Task: estimate the r²SCAN result for RhPt2Ag (space group R-3m).
Answer: volume 15 Å³/atom

Task: estimate the r²SCAN result for BaPtSn2 (space group R-3m).
Answer: volume 28 Å³/atom

Q: What does r²SCAN give for Al3Ba2In4Zn (space group P-4m2)?
A: The volume is 26 Å³/atom.

Task: estimate the r²SCAN result for NaNdP2S6 (space group P-1).
Answer: volume 24 Å³/atom

Task: estimate the r²SCAN result for C3Cr2Ge3V4 (space group C2/c).
Answer: volume 12 Å³/atom

Q: What does r2SCAN+rVV10 give for K3PrTe6Y2 (space group C2/m)?
A: The volume is 36 Å³/atom.

Task: estimate the r2SCAN+U result for CoO6SnSr2 (space group P4/mmm).
Answer: volume 12 Å³/atom

Q: What does r2SCAN+rVV10 give for Br4CdKTl (space group P21/m)?
A: The volume is 34 Å³/atom.